* NH$_2$ adsorbed on the clean Cu$_2$O(111) surface, molecular adsorption, coverage 0.81 nm⁻²: r²SCAN+rVV10 (remark: not checked against measurements; distant slab atoms move, so it may depend on the cell's size; the surface is metastable, as it has a lower form) adsorption energy, defined as E(adsorbate/surface) − E(surface) − E(free adsorbate) -2.85 eV
* NbBr$_5$ + Si$_2$H$_6$ → Nb(SiH$_3$)Br$_4$ + SiH$_3$Br (silylation, gas phase): r²SCAN-D4 on a saddle from the learned potential OrbMol-v2 (remark: not checked against measurements; DFT didn't confirm this saddle) electronic energy change from the separated reactants to the transition structure on the singlet potential energy surface 107.4 kJ mol⁻¹
* Pt$_5$Se$_4$ (P2$_1$/c), r2SCAN-relaxed structure, b < a < c: LAK average Fermi velocity 5.52 ×10⁵ m/s
* dipolar dissociation (DD) channel e⁻ + C$_2$F$_3$I → F⁻ + [CF$_2$CI]⁺ + e⁻ (gas phase), parent molecule: trifluoroiodoethylene: r²SCAN-D4//ωB97X-D3(BJ) (remark: not checked against measurements) 0 K thermochemical threshold energy 10.37 eV
* amorphous SiO2 with 4.1 OH per nm², SiHCl3 adsorbed, 1.45 nm² cell: r²SCAN+rVV10 (remark: one patch of a glass that a learned potential made; the slab has a lower form) shortest adsorbate–surface Cl–H distance (Cl of the adsorbate, H of the surface) 2.56 Å, total Bader charge of the adsorbed molecule 0.02 e
* ZrIr (Cmcm): r²SCAN + Boltzmann transport (remark: this method missed its lab check) electron-phonon resistivity at 295 K along [100] 7.33 μΩ cm, electrical resistivity due to phonon scattering at 295 K, current along b 42.3 μΩ cm, c-axis phonon-limited resistivity at 295 K 14.5 μΩ cm, orientationally averaged phonon-limited resistivity at 295 K 13.1 μΩ cm
* amorphous In-Zn oxide (In:Zn = 2:1), Zn atom (bonded to 4 O; 3.23 Å from the defect) at an O vacancy (charge +2; the missing O was bonded to 3 In and 1 Zn; nearest metals In at 2.1 Å, In at 2.2 Å, Zn at 2.3 Å, In at 2.7 Å and Zn at 3.2 Å): HSE06 on r²SCAN geometries (remark: such values missed their lab check; a learned potential made the glass; includes a lasting rearrangement of the glass) C_Q(⁶⁷Zn) 37.7 MHz
* gaseous Si(NsBu2)⁻, triplet, anion of: (di-sec-butylamido)silicon: PBE0-D3(BJ)//ωB97X-D3(BJ) (remark: the singlet is spin-contaminated, so the true gap may differ much; a ground state's spin is unsure) ΔE$_{elec}$(singlet − triplet) 0.10 eV
* clean Ru(0001) surface, Si atom (in C3H9Si; bonded to 3 C, and to 3 Ru of the surface) of reacted SiHMe3 (split into C3H9Si (on Ru) and H (on Ru)), 0.99 nm⁻² coverage: r²SCAN ΔSCF on r²SCAN+rVV10 geometries (remark: not checked against measurements; other products may be lower) core-level Si 2p3/2 binding-energy shift (relative to Si bonded to H and 3 C in gaseous SiHMe3, after adding the adsorbate-free surface's work function) -1.29 eV, initial-state part of the Si 2p3/2 shift (relative to Si bonded to H and 3 C in gaseous SiHMe3, after adding the adsorbate-free surface's work function) 1.61 eV, final-state (screening) part of the Si 2p3/2 shift (relative to Si bonded to H and 3 C in gaseous SiHMe3, after adding the adsorbate-free surface's work function) -2.90 eV
* wurtzite AlN with a B cation site fraction of 25% and every dopant column along c fully occupied, Al$_{36}$B$_{12}$N$_{48}$ periodic cell, no epitaxial constraint, relaxed lattice: LDA (remark: the same calculation in r2SCAN+rVV10 missed its lab check) ion-clamped dielectric constant perpendicular to c 4.65, out-of-plane optical dielectric constant (parallel to c) 4.83
* 4H-silicon carbide (P6$_3$mc), hafnium substituting for carbon (HfC), 4H polytype, C(h) site, neutral, Hf relaxed off-site into an interstitial-vacancy-like configuration, defect concentration 1×10²⁰ cm⁻³: HSE06 (partly with r²SCAN force constants) + T-matrix and Boltzmann transport (remark: the same calculation in r2SCAN missed its lab check; from a small supercell, whose images affect the defect strongly) 300 K lattice thermal conductivity k$_{⊥c}$ 105 W/m·K, lattice contribution to the thermal conductivity in the c direction at 300 K 99.2 W/m·K
* the gas-phase ion-pair formation e⁻ + SbO → Sb⁺ + O⁻ + e⁻: ωB97M-V//ωB97X-D3(BJ) (remark: not checked against measurements; an atom's spin-orbit lowering may be too small) 0 K thermochemical threshold energy 11.21 eV
* t-ZrO$_2$ (110) slab in vacuum (P42/nmc, 6 cation layers), indexed to lattice parameters 3.6, 3.6 and 5.2 Å, clean slab with relaxed in-plane lattice vectors, areas of the bulk-truncated slab: one-shot HSE06 on r²SCAN+rVV10 orbitals and geometries (remark: not checked against measurements; the k-mesh can miss a band edge) bulk-referenced electron affinity (average of the two surfaces) 3.12 eV
* amorphous In-Ga oxide (In:Ga = 3:1), O atom (bonded to 1 In and 2 Ga at 1.84 to 2.29 Å), defect-free, quenched sample 4: r²SCAN (remark: such values missed their lab check; a learned potential made the glass) ¹⁷O NMR quadrupolar coupling parameter C_Q 5.74 MHz, asymmetry parameter of the nuclear quadrupole interaction 0.26
* bare W(110), reaction [C2H5S]* + HfCl4 → Cl* + [C2H5S]HfCl3* at a full inhibitor layer of ethanethiol (bound by EtSH → C2H5S* + ½ H2; 6.1 per nm²), less one molecule per cell,, 1.48 nm² cell: r²SCAN+rVV10 (remark: not checked against measurements; the separated products may be too high) E(separated products) − E(separated reactants) 0.75 eV
* amorphous InGaZnO_x (In/Ga/Zn molar ratio 3/2/1), O atom (neighbours Ga at 1.86 Å (which has 3 O), In at 2.05 Å (6 O), In at 2.26 Å (6 O); 3.06 Å from the defect) at an O vacancy holding two H (charge +1; as H2; the missing O was bonded to 2 In, 1 Ga and 1 Zn; nearest metals Ga at 2.0 Å, Zn at 2.6 Å, In at 2.8 Å, In at 3.1 Å and In at 3.6 Å): HSE06 on r²SCAN geometries (remark: a learned potential made the glass; it may ionize in a larger cell; this form is never the stable one in HSE06) atomic s spin population ρ$_s$ in the PAW sphere 0.008 electrons, p spin population ρ$_p$ inside the atom's PAW sphere 0.043 electrons
* TiAl (titanium aluminide) (P4/mmm), (111) SISF, fault vector 1/6[11$\bar{2}$], 3% compressive strain normal to the plane, including work against the constant stress: LDA on r²SCAN geometries (remark: the same calculation in r2SCAN missed its lab check) fault energy per unit area 132 mJ/m²
* a-WO$_3$ surface (4.1 OH nm⁻²) representing the native oxide of tungsten, reaction [C4H9S]* + MoCl5 → Cl* + [C4H9S]MoCl4 at a full inhibitor layer of butanethiol (bound by BuSH + OH* → C4H9S* + H2O; 4.1 per nm²), 1.46 nm² periodic slab, gas held at 10 Pa: transition-state theory on HSE06-D3(BJ)//r²SCAN+rVV10 (remark: not checked against measurements; a lower path may exist; a structure isn't fully relaxed; an unconfirmed saddle; one patch of a glass that a learned potential made; other bonds change too; with estimated vibrations) base-10 logarithm of the reverse rate coefficient in s⁻¹ at 400 °C 8.0
* zinc-blende boron phosphide (F$\bar{4}$3m), tantalum substituting for boron (TaB), charge state 0, 2 unpaired spins, defect concentration 1e20 cm⁻³: HSE06 (partly with r²SCAN force constants) + T-matrix and Boltzmann transport (remark: the same calculation in r2SCAN missed its lab check; leaves out scattering by the defect's spin or reorientation; from a small supercell, whose images affect the defect strongly) ⟨τ$_{ph}$-def⁻¹⟩ at 1.5 THz 2.9 ns⁻¹, ⟨τ$_{ph}$-def⁻¹⟩ at 2 THz 37 ns⁻¹, ⟨τ$_{ph}$-def⁻¹⟩ at 3 THz 91 ns⁻¹, ⟨τ$_{ph}$-def⁻¹⟩ at 4 THz 38 ns⁻¹, ⟨τ$_{ph}$-def⁻¹⟩ at 6 THz 140 ns⁻¹, ⟨τ$_{ph}$-def⁻¹⟩ at 8 THz 190 ns⁻¹
* dissociative electron attachment to gas-phase NHCl$_2$ yielding Cl⁻ and NHCl: B2GP-PLYP-D3(BJ)//ωB97X-D3(BJ) (remark: not checked against measurements) 0 K thermochemical threshold energy -1.61 eV
* AlH(N,N′-dimethylacetamidinato) adsorbate on Al/Ni-terminated NiAl(110), Me-amd: N,N'-dimethylacetamidinate: rev-vdW-DF2 internal C-C bond length of the adsorbate 1.50 Å, length of the Al–H bond in the adsorbed state 1.85 Å
* InSb (indium(III) antimonide), silicon substituting for antimony (SiSb): HSE06 (remark: this method missed its lab check) highest stable charge q 0.00 e, lowest value of q among the stable charge states -1 e
* N in place of O at the 180° domain wall on (100) in polar orthorhombic (Pca21) HfO2, with the tetragonal pattern kept and the polar layers in register, charge -1, defect at (0.25, 0.75, 0.25) of the non-polar parent's cell, 3-fold O site, one defect per 51 Å² of wall: r²SCAN+rVV10 (remark: not checked against measurements; uncorrected for its images' field, which can attract the wall) magnitude of the defect energy difference between the two domains 0.003 eV
* gaseous Fe(chd)(CO)2, name: dicarbonyl(1,3-cyclohexadiene)iron: ωB97X-D3(BJ) (remark: a ground state's spin is unsure) Fe Hirshfeld charge 0.09 e, Hirshfeld charge on the 1,3-cyclohexadiene ligand -0.05 e, least positive net Hirshfeld charge on one coordinated CO -0.03 e, max. signed Hirshfeld charge on one CO ligand -0.02 e
* neutral Se atom interacting with a neutral Cs atom in vacuum, lowest electronic state found, head-on collision, vs. center-of-mass energy: scalar-relativistic Hartree-Fock (remark: not checked against measurements) apsis of the collision at 1 eV 2.338 Å, apsis of the collision at 3 eV 2.169 Å, apsis of the collision at 10 eV 1.876 Å, apsis of the collision at 30 eV 1.564 Å, apsis of the collision at 100 eV 1.231 Å, apsis of the collision at 300 eV 0.942 Å
* CH$_3$C adsorbate on Mo(111): optB88-vdW//rev-vdW-DF2 (remark: the same calculation in rev-vdW-DF2 missed its lab check) formation energy w.r.t. CH$_4$(g) + H$_2$(g) 1.18 eV
* O-site N in amorphous In-Zn mixed oxide ([In]:[Zn] = 1:5), E$_F$ at the CBM, chemical potentials referenced to ½N$_2$ and ½O$_2$: DD-PBE0 (remark: a learned potential made the glass; not checked against measurements, and a related check on crystals missed) formation energy spread (1σ) over sites at charge +1 0.40 eV, formation energy spread (1σ) over sites at charge -1 0.22 eV
* amorphous InGaZnO$_4$ with a low mass density of 5.53 g cm⁻³, O atom (bonded to 2 In and 1 Ga; 3.38 Å from the defect) at an O vacancy holding one H (charge +1; as H on metal; the missing O was bonded to 3 In and 1 Zn; nearest metals In at 1.8 Å, In at 2.5 Å, In at 2.8 Å, In at 2.9 Å and Zn at 3.0 Å): LAK on r²SCAN geometries (remark: such values missed their lab check; a learned potential made the glass) ¹⁷O NMR quadrupolar coupling parameter C_Q 5.34 MHz
* a-HfO$_2$ surface, F surface density 6.7 nm⁻², ligand transfer F* + Si(CH3)3(NMe2) → NMe2* + SiF(CH3)3, which hands NMe2 to a top Hf atom (originally bonded to 5 F and 1 O), simulation cell with a 1.19 nm² cross-section parallel to the surface: RPBE//r²SCAN+rVV10 (remark: r2SCAN+rVV10 missed its lab check on barriers; one patch of a glass that a learned potential made; the surface is metastable, as it has a lower form) reaction barrier with respect to the adsorbed reactant 1.19 eV, E$_{TS}$ relative to the separated reactants 1.35 eV, reverse activation barrier relative to the adsorbed products 0.67 eV, overall activation energy with desorption included, taken as the largest climb from any state to a later one 1.35 eV
* oxygen vacancy in amorphous Ga–Zn–O (Ga:Zn = 1:2), 156-atom supercell, sample 5: r²SCAN (remark: a learned potential made the glass; not checked against measurements) migration energy for long-range transport measured from the global-minimum site, charge state +2 1.47 eV
* S_Si substitutional defect at the (011) twin boundary in C54-type TiSi$_2$, one impurity atom per 1.13 nm², a being the shortest cell edge and c the longest: RPBE (remark: not checked against measurements) solute segregation energy to the energetically preferred site from a substitutional site in bulk TiSi$_2$ (negative if bound) 0.04 eV
* zinc-blende GaAs (F-43m), Pt on Ga's site: HSE06 0–0 transition energy for hole capture starting from charge state -1 0.70 eV